Within DFT-r2SCAN, H in an interstitial position in TbPdGa [Pnma] (remark: 4f moments left out) is found to have a binding energy E_b of one inserted H atom of 0.18 eV, a relaxation volume of one H interstitial of 2.5 Å3 and a change in total magnetic moment of the cell on adding one H atom of 0.00 μ_B.